Calculated properties

Calculations on an O atom (bonded to 4 Zn; 3.11 Å from the defect) at an O vacancy (charge +2; the missing O was bonded to 1 Ga and 3 Zn; nearest metals Zn at 1.7 Å, Zn at 2.4 Å, Ga at 2.4 Å, Zn at 3.0 Å and Ga at 3.3 Å) in amorphous 1:1:2 indium-gallium-zinc oxide with HSE06 on r2SCAN geometries (remark: such values missed their lab check; a learned potential made the glass; includes a lasting rearrangement of the glass; the sign means little, as η is near 1) yield a ¹⁷O C_Q of 1.11 MHz.